Calculated properties

We ran DFT (r2SCAN) on a C₃≡Si• defect near the nitrided SiO₂/4H-SiC interface on the (0001) and (000-1) faces (0.7 Å into the 4H-SiC from interface 1, the Si face, (0001), of 4H-SiC against nitrided SiO2, total charge 0, reaction: Si-H + NH3 → Si-NH2 + H2) (remark: one path at one site in one model; an end point may not be fully relaxed; not checked against measurements) and found that its EIS − [E(neutral passivated site) + E(NH₃, gas)] is 0.90 eV, its energy of the transition state with respect to a lone neutral passivated site and a free NH₃ molecule is 1.45 eV and its EFS relative to isolated neutral passivated site + NH₃(g) is 1.25 eV.
We ran DFT-PBEsol on the band of the Ru-C stretch of CH bonded to two C and Ru (mixed with the skeletal bend at CH bonded to two C and Ru; one mode per cell) at the reacting site before the step C5H5* + H* → CpH (earlier: CpH dissociates at a bond to H) on bare Ru(0001) (1.0 nm² cell) and found that its mean length of the bonds involved in the stretch is 2.124 Å.
When the reaction Sc(NH2)2* + F* + NH3(g) → Sc(NH2)3* + HF(g) at a top Sc atom (originally bonded to 5 F) on ScF3(100) at its fivefold site (1.62 nm² cell) is calculated with rev-vdW-DF2//r2SCAN+rVV10 (remark: not checked against measurements; a state may be metastable; includes a rearrangement of the surface), the reaction energy of the ligand's uptake is 1.45 eV.
We ran DFT (r2SCAN) on an In atom (neighbours O at 2.11, 2.14, 2.16 and 2.19 Å; H at 2.33 Å; nearest metal Ga at 2.85 Å; 2.17 Å from the defect) with the most spin in its sphere at an O vacancy with one H 2.8 Å away (charge 0; as H on metal; the missing O was bonded to 1 In and 2 Ga; the metals nearest to the vacant site are Ga at 2.1 Å, In at 2.2 Å, Ga at 2.6 Å, In at 2.8 Å and Ga at 3.2 Å) in amorphous In-Ga oxide (In:Ga = 1:5) (remark: not checked against measurements; a learned potential made the glass; this method's Ga and In couplings were 30 to 70% too small in two measured radicals; the isotropic part lacks core polarization; this form is never the stable one in HSE06) and found that its isotropic part of the ¹¹⁵In hyperfine tensor is 4606 MHz, its smallest-magnitude principal value of the ¹¹⁵In hyperfine tensor is 4528 MHz, its ¹¹⁵In hyperfine coupling tensor principal component (intermediate in magnitude) is 4537 MHz and its largest-magnitude principal value of the ¹¹⁵In hyperfine tensor is 4754 MHz.
We ran HISS on a Si vacancy near the interface of HfO2/SiO2 on Si0.75Ge0.25(001) strained to Si (7.3 Å into the Si0.75Ge0.25 from interface 4, the lower (001) face of Si0.75Ge0.25 against SiO2, at a site bonded to 1 Ge + 3 Si, Fermi level at the VBM of Si0.75Ge0.25, against Si) (remark: one site in one model; includes a wider rearrangement of the stack; not converged with the cell's size; not checked against measurements) and found that its defect formation energy E_f for q = -1 is 4.69 eV.
We ran DFT (r2SCAN) on a nearest-neighbor Al_Hf–Al_Hf pair in monoclinic HfO₂ (net spin 1 μB at charge -1 and 0 μB at charge -2, in a metastable form at charge -1) (remark: one charge is never the lowest (negative U); such values missed their lab check) and found that its effective phonon energy ħΩ in charge state -1, along the -1/-2 configuration coordinate is 28 meV, its lattice relaxation energy in charge state -2, starting from the relaxed structure of charge state -1 is 1.25 eV, its HR factor, q = -2, starting at the q = -1 geometry is 31, its effective phonon energy ħΩ in charge state -2, along the -1/-2 configuration coordinate is 35 meV and its emission FWHM at 0 K for electron capture in charge state -1 is 0.60 eV.
We ran LAK on r2SCAN geometries on an O atom (bonded to 2 In and 1 Ga; 3.74 Å from the defect) at an O vacancy holding two H (charge +2; as one H on metal and a hydroxyl; the missing O was bonded to 2 In and 1 Ga; nearest metals Ga at 1.9 Å, In at 2.3 Å, In at 2.4 Å, In at 3.4 Å and Ga at 3.5 Å) in amorphous oxide of In and Ga in the atomic ratio 1:2 (remark: such values missed their lab check; a learned potential made the glass; includes a lasting rearrangement of the glass) and found that its ¹⁷O quadrupolar coupling constant C_Q is 4.55 MHz.
We ran optB88-vdW//rev-vdW-DF2 on the elementary step SiH₂CH₃* → CH₃* + SiH₂* over Si/Ti-terminated C54-TiSi₂(131) with lattice axes ordered a < b < c (remark: the same calculation in rev-vdW-DF2 missed its lab check; the saddle has no imaginary mode on a rigid slab) and found that its activation energy from the adsorbed reactant is 0.50 eV.
When diffusion of the interstitial O along the coincidence interface of B20 CoSi(001) with Ti-terminated TiN(111) (matched at 6:15 surface cells, rotated by 0°, TiN strained by 1.5% and -2.4%) is calculated with RPBE (remark: the same calculation in r2SCAN missed its lab check; an idealized interface; not relaxed in its magnetic state; the interface was relaxed in a higher electronic state), the migration activation energy Ea,m parallel to [100] is 1.56 eV, the migration activation energy Ea,m parallel to [010] is 1.85 eV, the lowest-direction migration energy relative to bulk is 0.63 eV and the migration barrier in the easiest direction minus the bulk's, plus the segregation energy is -3.13 eV.
When an O atom (bonded to C) of intact adsorbed CO on bare m-ZrO₂(-111) surface (coverage 0.75 per nm²) is calculated with r2SCAN ΔSCF on r2SCAN+rVV10 geometries (remark: its lab check passed, but had no case like this), the O 1s core-level shift excluding final-state screening, relative to the same line of the substrate is 3.76 eV.
When a nearest-neighbor Al_Si–Si_N pair in beta-Si₃N₄ (P6₃/m, No. 176) (on the N site with 3 Si neighbours at a mean 1.73 Å, net spin 1 μB at charge +1 and 0 μB at charge 0) is calculated with DD-r2SCAN (remark: one charge is never the lowest (negative U); the pair isn't bound at some charges; such values missed their lab check), the lattice relaxation energy in charge state +1, starting from the relaxed structure of charge state 0 is 0.93 eV, the HR factor, q = +1, starting at the q = 0 geometry is 20, the effective phonon energy ħΩ in charge state +1, along the +1/0 configuration coordinate is 39 meV, the lattice relaxation energy in charge state 0, starting from the relaxed structure of charge state +1 is 1.13 eV, the HR factor, q = 0, starting at the q = +1 geometry is 19 and the effective phonon energy ħΩ in charge state 0, along the +1/0 configuration coordinate is 53 meV.
We ran harmonic transition-state theory on r2SCAN+rVV10//rev-vdW-DF2 on the reaction Mo(PF3)* → Mo* + PF3* on Mo/Si-terminated tetragonal MoSi2(110) (remark: the same calculation in rev-vdW-DF2 missed its lab check on barriers; the saddle has no imaginary mode on a rigid slab) and found that its log10 of the reverse rate coefficient in s⁻¹ per surface site at 300 °C, for unit coverages of the reacting species is 12.1.
We ran TASK on nitrogen vacancy (V_N) in the vicinity of the Si₂N₂O/Si(001) interface (3.3 Å into the amorphous Si2N2O from interface 1, at a site bonded to 3 Si) (remark: one site in one model; shallow levels aren't counted) and found that its ground-state charge state in the p-type limit (EF at the Si VBM) is 1 e and its q(EF = EC), Si is -1 e.
We ran hybrid DFT (HSE06) on the oxygen vacancy with an added fluorine atom near the interface of monoclinic HfO₂(001) deposited on amorphous SiO₂ (2.0 Å into the amorphous SiO2 from interface 1) (remark: one site in one model) and found that its net spin moment of the cell at charge +1 is 0.00 μB, its d_min of the F atom (bond to Si, q = +1) is 1.588 Å and its intrinsic atomic orbital charge, F atom, q = +1 is -0.55 e.
When the V_Nb–Cl complex in cubic NbC (Fm-3m, No. 225) is calculated with r2SCAN+rVV10 on rescaled r2SCAN geometries (remark: not checked against measurements; the small cell strains the interstitial, raising its energy), the log10 of the vacancy concentration per host atom required to trap 50% of the Cl at 100 °C is -70.4, the log10 of the vacancy concentration per host atom required to trap 50% of the Cl at 400 °C is -39.0 and the log10 of the vacancy concentration per host atom required to trap 50% of the Cl at 800 °C is -24.5.
We ran PBE0-D3(BJ) on r2SCAN+rVV10 geometries on the reaction Ge-Se + HBr → Ge-Br + H-Se of one molecule with one Ge-Se bond in amorphous GeSe2 (at one 2.5 Å bond picked for a low transition state, with the attacked Ge bonded to 3 Se, and the leaving Se to 2 Ge at an angle of 93° to the bond) (remark: the same calculation in r2SCAN+rVV10 missed its lab check on reaction energies; a learned potential made the glass) and found that its energy of reaction from the separated gas molecule and glass, negative when energetically favored is -0.37 eV.
We ran rev-vdW-DF2 on Cl-covered Ni₂Al₃(10-11) surface with Al termination (atomic Cl adlayer) (1.21 nm² cell) (remark: not checked against measurements; the surface itself rearranges) and found that its average formation energy per adsorbate at a coverage of 11.6 nm⁻², relative to gas-phase Cl₂ is -2.12 eV.
We ran harmonic transition-state theory on r2SCAN+rVV10//rev-vdW-DF2 on the O-transfer step from adsorbed IrO(CH₂CHCHCH₂) to the Ir(211) surface, IrO(CH₂CHCHCH₂)* → Ir(CH₂CHCHCH₂)* + O* (remark: the same calculation in rev-vdW-DF2 missed its lab check on barriers) and found that its 200 °C forward rate constant, log10(k/s⁻¹) is 7.1, its 300 °C forward rate constant, log10(k/s⁻¹) is 8.2, its 400 °C forward rate constant, log10(k/s⁻¹) is 9.0 and its log10 of the reverse rate coefficient in s⁻¹ per surface site at 300 °C, for unit coverages of the reacting species is 1.4.
When an O atom (bonded to 2 Ge at 1.73 to 1.80 Å with an angle of 140°; 3.7 Å from the defect's centre; 1.8 Å into the amorphous GeO2 from the interface) at a Ge dangling bond (backed by three Ge) (charge -1; 0.6 Å into the Ge from the interface) in a stack of Ge(001)–GeO₂ interface is calculated with PBEsol ΔSCF on HSE06 geometries (remark: atoms' shifts narrowly missed their lab check; one small model of the interface), the EB − ⟨EB⟩ for O 1s (average taken inside the amorphous GeO₂ without the defect) is -1.00 eV, the initial-state component of the O 1s binding-energy shift, referenced to the average peak position inside the pristine a-GeO₂ is -0.34 eV and the core-hole screening part of the oxygen 1s XPS peak shift from the mean position inside the defect-free amorphous GeO₂ layer is -0.66 eV.
We ran DLPNO-CCSD(T)/CBS//B3LYP-D4 plus ωB97M-V/SMD solvation on aqueous-phase Si–N bond breaking by HF in silicon nitride modeled by the Si(NH₂)₃-NH₂ cluster (no further explicit waters, etchant at 1 mol/L, associative path) (remark: this method missed its lab check) and found that its ΔGRC relative to isolated reactants (T = 25 °C) is -13.1 kJ/mol, its ΔG at 25 °C from the separated reactants to the first transition state (Si–F bond formation with hydrogen transfer) is 22.4 kJ/mol, its G(adduct intermediate) − G(separated reactants) at 25 °C is -63.6 kJ/mol, its Gibbs energy of the Si–N cleavage transition state (TS2) at 25 °C measured from the reactants at infinite separation is -50.1 kJ/mol and its G(product complex) − G(separated reactants) at 25 °C is -74.9 kJ/mol.
When the aqueous cleavage of the Si-Si bond of SiHF-Si on an edge of a ten-atom cage cut from silicon and capped with H, as on a (100) face (a cluster model of silicon) by NH2O⁻ (3 further explicit waters, etchant at 1 mol/L, associative path) is calculated with ωB97M-V/SMD//B3LYP-D4 (remark: this method missed its lab check), the ΔGRC relative to isolated reactants (T = 25 °C) is 12.6 kJ/mol, the ΔG of the first intermediate (adduct) vs. separated reactants at 25 °C is -46.3 kJ/mol, the G_rel of the second TS (H transfer and Si–O bond formation, 25 °C, zero at the isolated reactants) is 7.6 kJ/mol, the second-intermediate free energy referenced to the free reactants (adduct, 25 °C) is -17.6 kJ/mol, the Gibbs free energy of the Si–Si-cleavage TS3 relative to the free reactants at 25 °C is -16.8 kJ/mol and the Gibbs energy at 25 °C of the third reaction intermediate (bond broken, new group bonded to the center) minus that of the separated reactants is -41.6 kJ/mol.
When Cr_Al in rhombohedral LaAlO₃ (R-3c, No. 167) (in its lowest form at each charge) is calculated with hybrid DFT (HSE06) (remark: rough, as the host's stress is far from linear; the supercell may bias an open shell's anisotropy; not checked against measurements), the dΔE_f/dε for (001) in-plane biaxial strain (positive in tension), q = +2, εF = 0 at the VBM is -25 meV/%, the rate of change of the formation energy with uniaxial-stress tensile strain along [100], q = +2, Fermi energy at the valence band edge, lowest value over orientations is -16 meV/% and the maximum strain derivative of the defect formation energy over orientations, uniaxial tension along [100], charge state +2, Fermi level at the VBM is 1 meV/%.
We ran ωB97M-V//ωB97X-D3(BJ) on the reactant complex of the gas-phase abstraction W((CH3)3CN)2(N(CH3)2)2 + H → W(CH3C(CH2)(CH3)N)((CH3)3CN)(N(CH3)2)2 + H2 (doublet) (remark: not checked against measurements) and found that its relative enthalpy ΔH at 298 K (isolated reactants taken as zero) is -42.1 kJ/mol.
We ran ωB97M-V//ωB97X-D3(BJ) on SiBr₃CH₃ + Al(CH₃)₃ → SiBr₂(CH₃)₂ + Al(CH₃)₂Br (gas-phase ligand exchange) (remark: not checked against measurements) and found that its enthalpy of reaction at 298 K is -96.3 kJ/mol, its ΔGr at 1 bar and 100 °C is -98.6 kJ/mol, its ΔGr at 1 bar and 200 °C is -99.6 kJ/mol, its ΔGr at 1 bar and 300 °C is -100.8 kJ/mol and its ΔGr at 1 bar and 400 °C is -101.9 kJ/mol.
When an O atom (in ClMoO2; bonded to Mo) of reacted MoO2Cl2 (split into ClMoO2 (on O and Y) and Cl (on Y)) on OH-terminated bixbyite Y₂O₃(111) with a bridging OH density of 3.1 nm⁻² (coverage 0.52 per nm²) is calculated with r2SCAN ΔSCF on r2SCAN+rVV10 geometries (remark: its lab check passed, but had no case like this; other products may be lower), the O 1s core-level binding energy (CLBE, from the surface's pre-adsorption vacuum level, aligned to one measured peak) is 534.68 eV, the binding energy offset of the oxygen 1s photoemission peak from the substrate's own peak is 1.79 eV, the O 1s core-level shift excluding final-state screening, relative to the same line of the substrate is 2.02 eV and the final-state contribution to the O 1s core-level shift relative to the substrate peak is -0.23 eV.
When a nearest-neighbor Sn_Nb–V_Nb pair in cubic Nb (Im-3m, No. 229) (in the lowest form on its migration path) is calculated with DFT (r2SCAN) (remark: a rival form or path lies close; the same calculation in PBEsol missed its lab check), the lowest principal elastic dipole moment (positive sign: defect expands the lattice) is -7.6 eV, the intermediate eigenvalue of the elastic dipole tensor (positive for lattice expansion) is -4.3 eV and the highest principal component of the elastic dipole tensor, P_max (positive for expansion of the host) is -4.3 eV.
We ran HSE06 (partly with r2SCAN force constants) + T-matrix and Boltzmann transport on Mn_In in cubic In₂O₃ (C2-symmetric In site, charge +1, 3 unpaired electrons, no free-carrier scattering, 1e20 defects/cm³) (remark: the same calculation in r2SCAN missed its lab check on dopants that give free carriers; leaves out scattering by the defect's spin or reorientation) and found that its LTC at room temperature with the defect modelled solely by its mass difference ΔM is 12.5 W m-1 K-1.
We ran optB86b-vdW on r2SCAN geometries on Y diffusing by the vacancy mechanism in cubic RuAl (Pm-3m, No. 221) (on Ru's site, paired with a vacancy of Ru) (remark: not checked against measurements) and found that its vacancy–solute binding energy, positive for attraction is 0.16 eV.
When a nearest-neighbor La_Hf–V_O pair in HfZrO₄ (Pc, No. 7) (polar orthorhombic phase, Hf and Zr in alternate (001) planes, charge 0, spin 1/2, on the O site with 2 Hf and 1 Zr at a mean 2.11 Å, about C1 symmetry, nucleus: Zr with 7 O at 2.04 to 2.27 Å, 3.53 Å from the atom with the most spin) is calculated with hybrid DFT (HSE06) (remark: the isotropic part is numerically unsure by about 3 MHz; the isotropic part lacks core polarization), the a_iso(⁹¹Zr) is -14.3 MHz.
We ran DD-r2SCAN on Al_C in 4H-SiC (P6₃mc, No. 186) (on the quasi-cubic site of C, net spin 1 μB at charge +4 and 2 μB at charge +3) (remark: it has rearranged away from the named sites; the spin is unsure; such values missed their lab check) and found that its lattice relaxation energy in charge state +4, starting from the relaxed structure of charge state +3 is 0.84 eV and its lattice relaxation energy in charge state +3, starting from the relaxed structure of charge state +4 is 1.05 eV.
When a random O atom in amorphous In-Ga-Zn oxide (In:Ga:Zn = 2:1:2) (defect-free) is calculated with r2SCAN with half a core hole (remark: such values missed their lab check; a learned potential made the glass), the center of gravity of the O K-edge absorption from 528 to 548 eV (mean of 56 sites, 1 eV broadening, energy scale calibrated to the measured ZnO peak) is 538.73 eV, the min E_centroid across 56 sites for O K-edge XAS (528–548 eV, 1 eV broadening, calibrated on the measured ZnO peak) is 538.05 eV, the normalized first moment of the O K-edge XAS over 528–548 eV (1 eV broadening, energy axis aligned to the experimental ZnO peak, highest of 56 sites) is 539.51 eV, the 1σ of the O K-edge XANES centroid (N = 56 sites) is 0.35 eV and the O K-edge XAS centroid (528–548 eV, 1 eV broadening, calibrated to the measured ZnO peak), averaged over the 5 sites bonded to 2 Ga and 1 Zn is 539.17 eV.
When an O atom (bonded to 3 In and 1 Zn; 3.52 Å from the defect) at an O vacancy (charge +2; the missing O was bonded to 4 Zn; nearest metals Zn at 2.0 Å, Zn at 2.1 Å, Zn at 2.3 Å, Zn at 2.5 Å and Zn at 3.5 Å) in amorphous oxide of In and Zn in the atomic ratio 1:2 is calculated with LAK on r2SCAN geometries (remark: such values missed their lab check; a learned potential made the glass; includes a lasting rearrangement of the glass), the ¹⁷O quadrupolar coupling constant C_Q is -2.43 MHz.